Calculated properties

Crystal & Space group & System & Functional & Remark & Result & experiment \\
\hline
AlSnBa$_{2}$ & R3m, rhombohedral & - & WC & doubtful & density of states within about 0.2 eV of the Fermi level 0.786 states/eV per atom; mean Fermi velocity 3.232 10⁵ m/s & - \\
VNb$_{8}$ & I4/mmm, tetragonal & - & PBEsol & - & density of states within about 0.2 eV of the Fermi level 1.471 states/eV per atom & - \\
Ti6RuGa2 & P-62m & - & HSE06 & - & density of states within about 0.2 eV of the Fermi level 0.776 states/eV per atom & - \\
ZrPt2Cu & I4/mmm & - & r2SCAN & - & density of states within about 0.2 eV of the Fermi level 0.381 states/eV per atom; mean Fermi velocity 5.652 10⁵ m/s & - \\
B19 PdTi & Pmma, orthorhombic & -3.6% uniaxial strain along [100], other dimensions held & r2SCAN & - & density of states within about 0.2 eV of the Fermi level 1.011 states/eV per atom; mean Fermi velocity 3.211 10⁵ m/s; uniaxial stress, positive in tension -10.69 GPa & - \\
BaPtZnGa2 & I-4m2 & - & AM05 & - & density of states within about 0.2 eV of the Fermi level 0.614 states/eV per atom & - \\
ZnRh$_{2}$Ba$_{2}$ & Immm, orthorhombic & - & r2SCAN & - & density of states within about 0.2 eV of the Fermi level 0.370 states/eV per atom & - \\
Sn$_{2}$C$_{3}$ & Imma, orthorhombic & - & r2SCAN+D3(BJ) & doubtful: the k-mesh, or the interpolation on it, may be too coarse & density of states within about 0.2 eV of the Fermi level 0.327 states/eV per atom & - \\
VHfS$_{3}$Te & P3m1, trigonal & +1.5% biaxial strain in the (0001) plane & LDA & - & density of states within about 0.2 eV of the Fermi level 0.465 states/eV per atom; spin polarisation near the Fermi level 75.63 %; largest spin moment on one atom 1.150 μB & - \\
iron monoboride & P-6m2, hexagonal & +1.5% uniaxial strain along [1-100] & r2SCAN & - & density of states within about 0.2 eV of the Fermi level 0.415 states/eV per atom; mean Fermi velocity 3.860 10⁵ m/s; energy relative to the unstrained cell 2.222 meV/atom; uniaxial stress, positive in tension 5.877 GPa & - \\
CoRu$_{3}$W$_{4}$ & I4/mmm, tetragonal & - & r2SCAN & - & density of states within about 0.2 eV of the Fermi level 0.876 states/eV per atom & - \\
niobium monosulfide & P-6m2, hexagonal & +1.5% uniaxial strain along [1-100], other dimensions held & PBEsol & - & density of states within about 0.2 eV of the Fermi level 0.609 states/eV per atom; mean Fermi velocity 5.732 10⁵ m/s; energy relative to the unstrained cell 3.259 meV/atom; uniaxial stress, positive in tension 4.393 GPa & - \\
V$_{2}$Hf$_{2}$C$_{3}$N & R-3m, rhombohedral & - & PBEsol & - & density of states within about 0.2 eV of the Fermi level 0.373 states/eV per atom; shear modulus (Hill average) 179.5 GPa; Young's modulus (Hill average) 443.7 GPa; elastic constant C11 498.0 GPa; elastic constant C12 116.9 GPa; elastic constant C13 206.4 GPa & - \\
Fe$_{7}$Ge & Fm-3m, cubic & on the lattice of Ni7Ge & r2SCAN & - & density of states within about 0.2 eV of the Fermi level 0.640 states/eV per atom; spin polarisation near the Fermi level -48.29 %; largest spin moment on one atom 2.767 μB & - \\
FePt2Ni & P4/mmm & +0.5% uniaxial strain along [100] & PBEsol & - & density of states within about 0.2 eV of the Fermi level 0.920 states/eV per atom; spin polarisation near the Fermi level -55.06 %; largest spin moment on one atom 3.113 μB; energy relative to the unstrained cell 0.203 meV/atom; uniaxial stress, positive in tension 1.048 GPa & - \\
IrFeYSi$_{2}$ & I-4m2, tetragonal & +2% biaxial strain in the (001) plane & MN12-L & - & density of states within about 0.2 eV of the Fermi level 0.370 states/eV per atom & - \\
Al$_{4}$MgSr & F-43m, cubic & - & HSE06 & - & density of states within about 0.2 eV of the Fermi level 0.434 states/eV per atom & - \\
Al$_{4}$NAs$_{3}$ & Amm2, orthorhombic & at 2 GPa & PBEsol & - & density of states within about 0.2 eV of the Fermi level 0.134 states/eV per atom & - \\
PtBaGe$_{2}$ & R-3m, rhombohedral & - & r2SCAN & - & density of states within about 0.2 eV of the Fermi level 0.349 states/eV per atom; mean Fermi velocity 6.351 10⁵ m/s & - \\
NbInS$_{3}$ & P2$_{1}$/m, monoclinic & +0.5% biaxial strain in the (100) plane & r2SCAN-L & - & density of states within about 0.2 eV of the Fermi level 0.211 states/eV per atom & - \\
PbRuLaSi & P2$_{1}$/m, monoclinic & +1% uniaxial strain along [010] & PBEsol & - & density of states within about 0.2 eV of the Fermi level 0.421 states/eV per atom; energy relative to the unstrained cell 0.801 meV/atom; uniaxial stress, positive in tension 1.193 GPa & - \\
B2 GaRu & Pm-3m, cubic & +1.5% biaxial strain in the (001) plane & HSE06 & - & density of states within about 0.2 eV of the Fermi level 0.503 states/eV per atom; mean Fermi velocity 9.120 10⁵ m/s; energy relative to the unstrained cell 3.317 meV/atom; mean in-plane stress, positive in tension 4.912 GPa & - \\
NbVRu4Zn2 & P4/mmm & +0.5% uniaxial strain along [110] & r2SCAN & - & density of states within about 0.2 eV of the Fermi level 0.574 states/eV per atom; energy relative to the unstrained cell 0.348 meV/atom; uniaxial stress, positive in tension 1.545 GPa & - \\
Zn$_{8}$Pd & I4/mmm, tetragonal & on the lattice of PdAu8 & PBEsol & - & density of states within about 0.2 eV of the Fermi level 0.384 states/eV per atom & - \\
Al$_{3}$Pd$_{2}$U & P6/mmm, hexagonal & - & r2SCAN & not the ground state & density of states within about 0.2 eV of the Fermi level 0.714 states/eV per atom; spin polarisation near the Fermi level 48.12 %; largest spin moment on one atom 2.217 μB & ordered moment 0.85 μB (hexagonal, for U) \\
Sn$_{2}$TaS$_{2}$Se$_{4}$ & C2/m, monoclinic & +1.5% shear strain between [010] and [100] & rev-vdW-DF2 & - & density of states within about 0.2 eV of the Fermi level 0.244 states/eV per atom; energy relative to the unstrained cell 0.346 meV/atom; shear stress 0.305 GPa & - \\
In$_{3}$Te$_{4}$ & R-3m, rhombohedral & +4.5% shear strain between [11-20] and [0001] & HSE06+D3(BJ) & - & density of states within about 0.2 eV of the Fermi level 0.186 states/eV per atom; energy relative to the unstrained cell 3.670 meV/atom; shear stress 0.875 GPa & - \\
Mo2FeB2 & P4/mbm & +0.8% biaxial strain in the (110) plane & mBEEF & - & density of states within about 0.2 eV of the Fermi level 0.455 states/eV per atom; spin polarisation near the Fermi level 6.70 %; largest spin moment on one atom 2.088 μB & - \\
AlIn$_{3}$N$_{3}$As & P3m1, trigonal & on the lattice of In3AlN3P & r2SCAN & - & density of states within about 0.2 eV of the Fermi level 0.129 states/eV per atom & - \\
CuHfSi & P6$_{3}$/mmc, hexagonal & - & PBEsol & - & density of states within about 0.2 eV of the Fermi level 0.349 states/eV per atom & - \\
LaAu4In2 & I4/mmm & - & r2SCAN & - & density of states within about 0.2 eV of the Fermi level 0.303 states/eV per atom & - \\
Ni$_{2}$FeGe & Fm-3m, cubic & - & EV93 & - & density of states within about 0.2 eV of the Fermi level 0.661 states/eV per atom; mean Fermi velocity 3.897 10⁵ m/s; spin polarisation near the Fermi level -32.48 %; largest spin moment on one atom 2.828 μB & - \\